Calculated properties

Q: What does DFT-PBEsol give for TaMo13As (space group P4/nmm)?
A: The magnetic moment is 0.00 μB per atom.

Task: estimate the DFT-r2SCAN result for N1 Ti1 V1 (space group I4̄m2).
Answer: magnetic moment 0.08 μB per atom

Q: What does DFT-r2SCAN give for O5 S1 Si1 (space group C2/c)?
A: The magnetic moment is 0.00 μB per atom.

Q: What does DFT-r2SCAN give for Al3 F12 Sc1 (space group R3̄c)?
A: The magnetic moment is 0.00 μB per atom.

Q: What does DFT-r2SCAN give for Ag₂WO₄ (silver tungsten oxide) (space group Pnnm)?
A: The magnetic moment is 0.00 μB per atom.

Task: estimate the DFT-r2SCAN result for Mg2AlGe2P5 (space group P21).
Answer: magnetic moment 0.00 μB per atom

Task: estimate the r2SCAN+U result for Co2 Li3 Mn3 O8 (space group Fmm2).
Answer: magnetic moment 0.50 μB per atom

Q: What does DFT-HSE06 give for O3 Sb1 Sc1 (space group R3m)?
A: The magnetic moment is 0.00 μB per atom.

Q: What does DFT-r2SCAN give for N2 Sc1 Zr2 (space group R3̄m) (remark: the magnetic order is undecided)?
A: The magnetic moment is 0.09 μB per atom.

Q: What does DFT-r2SCAN give for KFe6Co6Ge6 (space group P-6)?
A: The magnetic moment is 1.37 μB per atom.

Task: estimate the DFT-r2SCAN result for N3 Ti2 V1 (space group C2/m).
Answer: magnetic moment 0.00 μB per atom

Task: estimate the r2SCAN+rVV10 result for Ba6 O15 Ti4 (space group Pmma).
Answer: magnetic moment 0.00 μB per atom

Task: estimate the r2SCAN+rVV10 result for Br5 In1 Sn1 Sr1 (space group P2₁/c).
Answer: magnetic moment 0.00 μB per atom

Task: estimate the DFT-PBEsol result for Fr1 Sm63 (space group Fm3̄m) (remark: 4f moments left out).
Answer: magnetic moment 0.00 μB per atom

Q: What does r2SCANh give for CdUO4 (space group Cmmm)?
A: The magnetic moment is 0.00 μB per atom.

Q: What does DFT-r2SCAN give for B3 Li3 O9 Pr2 (space group P2₁/c) (remark: 4f moments left out)?
A: The magnetic moment is 0.00 μB per atom.